Computed values

crystal; symmetry; method; result
Br6 Li1 Tc1; C2/m; r²SCAN+rVV10; "Tc–Br nearest-neighbor distance 2.47 Å; Li–Br nearest-neighbor distance 2.58 Å"
F4 In2 V1; I4/mmm; r²SCAN+U; "V–F nearest-neighbor distance 2.07 Å; In–F nearest-neighbor distance 2.72 Å"
Cr1 Mn1 V2; Fm3̄m; r2SCAN; "V–Cr nearest-neighbor distance 2.54 Å; V–Mn nearest-neighbor distance 2.54 Å"
Co1 Ni1 Rh1; I4mm; r2SCAN; "Co–Ni nearest-neighbor distance 2.46 Å; Co–Rh nearest-neighbor distance 2.57 Å"
SrO2; Immm; r2SCAN; "smallest oxygen–oxygen separation d_min 1.50 Å; Sr–O nearest-neighbor distance 2.56 Å"
Hg1 Na2 Se4 Zr1; P2/m; r²SCAN+rVV10; "Zr–Se nearest-neighbor distance 2.71 Å; Hg–Se nearest-neighbor distance 2.75 Å; Na–Se nearest-neighbor distance 2.87 Å"
Pt2ZnGa3; Pmc21; r2SCAN; "Pt–Ga nearest-neighbor distance 2.51 Å; Pt–Zn nearest-neighbor distance 2.66 Å"
Ag4 Br3 Cl2; C2/c; r²SCAN+rVV10; "Ag–Cl nearest-neighbor distance 2.59 Å; Ag–Br nearest-neighbor distance 2.73 Å"
Mg2 Pd4 Y3; C2/m; r2SCAN; "Mg–Pd nearest-neighbor distance 2.65 Å; Y–Pd nearest-neighbor distance 2.83 Å"
RbCuHgF6; Imma; r2SCAN; "Cu–F nearest-neighbor distance 1.88 Å; Hg–F nearest-neighbor distance 2.20 Å; Rb–F nearest-neighbor distance 2.94 Å"
B2 Ca1 H13 N3; P2₁/c; r²SCAN+rVV10; "N–H nearest-neighbor distance 1.01 Å; B–H nearest-neighbor distance 1.22 Å; Ca–H nearest-neighbor distance 2.31 Å"
Bi2 Li1 O6 Pt1; P2₁/c; r2SCAN; "Pt–O nearest-neighbor distance 1.99 Å; Li–O nearest-neighbor distance 2.08 Å; Bi–O nearest-neighbor distance 2.28 Å"
C₉H₁₅NO₃; P2₁; r²SCAN+rVV10; "H–O nearest-neighbor distance 0.99 Å; C–H nearest-neighbor distance 1.09 Å; C–N nearest-neighbor distance 1.28 Å; C–O nearest-neighbor distance 1.42 Å"
Cs2CuFe3F12; P-1; r²SCAN+U; "Cu–F nearest-neighbor distance 1.89 Å; Fe–F nearest-neighbor distance 1.90 Å; Cs–F nearest-neighbor distance 3.06 Å"
Rh5Ga4Al; P4/mmm; r2SCAN; "Rh–Al nearest-neighbor distance 2.59 Å; Rh–Ga nearest-neighbor distance 2.60 Å"
Al4 Fe1 Ir2; R3̄m; r2SCAN; "Ir–Al nearest-neighbor distance 2.48 Å; Fe–Al nearest-neighbor distance 2.57 Å"
Cu1 Ir3 La2 P4; P4̄m2; r2SCAN; "Ir–P nearest-neighbor distance 2.36 Å; Cu–P nearest-neighbor distance 2.47 Å; La–P nearest-neighbor distance 3.15 Å"
Mg1 Na2 Sb2 Zn1; Ibam; r²SCAN+rVV10; "Zn–Sb nearest-neighbor distance 2.78 Å; Mg–Sb nearest-neighbor distance 2.85 Å; Na–Sb nearest-neighbor distance 3.18 Å"
Rh1 Si1 Sn1 Y2; C2/m; r2SCAN; "Rh–Si nearest-neighbor distance 2.43 Å; Rh–Sn nearest-neighbor distance 2.86 Å; Y–Si nearest-neighbor distance 2.91 Å; Y–Rh nearest-neighbor distance 2.93 Å"
C₈H₆Cl₂CuN₂; C2/m; r²SCAN+rVV10; "C–H nearest-neighbor distance 1.08 Å; C–N nearest-neighbor distance 1.32 Å; Cu–N nearest-neighbor distance 2.05 Å; Cu–Cl nearest-neighbor distance 2.25 Å"
La3 Ru1; Cmcm; r2SCAN; La–Ru nearest-neighbor distance 2.73 Å
Bi5 Cu2 O12; C2/m; r²SCAN+U; "Cu–O nearest-neighbor distance 1.98 Å; Bi–O nearest-neighbor distance 2.13 Å"
RbYI4; C2/c; r²SCAN+rVV10; "Y–I nearest-neighbor distance 2.95 Å; Rb–I nearest-neighbor distance 3.57 Å"
N1 Pt1 Ti2; Cmcm; r2SCAN; "Ti–N nearest-neighbor distance 2.03 Å; Ti–Pt nearest-neighbor distance 2.64 Å"
Ni4 Pd5; Immm; r2SCAN; Ni–Pd nearest-neighbor distance 2.55 Å
Co3 Se8; R3̄; r2SCAN; "Co–Se nearest-neighbor distance 2.40 Å; smallest selenium–selenium separation d_min 2.40 Å"
Br2 Eu1 O2 Sr1 V1; I4mm; r²SCAN+U; "V–O nearest-neighbor distance 2.08 Å; Eu–O nearest-neighbor distance 2.60 Å; Sr–O nearest-neighbor distance 2.62 Å; V–Br nearest-neighbor distance 2.77 Å"
MgZr4Pd5; P4/mmm; r2SCAN; "Mg–Pd nearest-neighbor distance 2.81 Å; Zr–Pd nearest-neighbor distance 2.84 Å"
CsAs4O6Br; P6/mmm; r²SCAN+rVV10; "As–O nearest-neighbor distance 1.81 Å; Cs–O nearest-neighbor distance 3.26 Å; As–Br nearest-neighbor distance 3.56 Å"
In2 Sn2 Y1; Cmcm; r2SCAN; "smallest tin–tin separation d_min 3.10 Å; smallest indium–indium separation d_min 3.11 Å; Y–Sn nearest-neighbor distance 3.13 Å"
Ca4H5Si3B5O20; P1; r2SCAN; "H–O nearest-neighbor distance 0.97 Å; B–O nearest-neighbor distance 1.45 Å; Si–O nearest-neighbor distance 1.57 Å; Ca–O nearest-neighbor distance 2.24 Å"
Bi1 Ga1 O6 Te1; P312; r2SCAN; "Te–O nearest-neighbor distance 1.93 Å; Ga–O nearest-neighbor distance 1.98 Å; Bi–O nearest-neighbor distance 2.39 Å"